First-principles data

rev-vdW-DF2//r²SCAN+rVV10 run on a-SiO2 with an OH site density of 4.1 sites/nm², bis(tert-butylimido)bis(dimethylamido)molybdenum adsorbed on a full inhibitor layer of butylphosphonic acid (bound by BuPO3H2 + OH* → PC4H10O3* + H2O; 3.4 per nm²), 1.45 nm² of surface per supercell (remark: not checked against measurements; one patch of a glass that a learned potential made; the slab has a lower form) finished: molecular adsorption energy (negative if bound) = -0.87 eV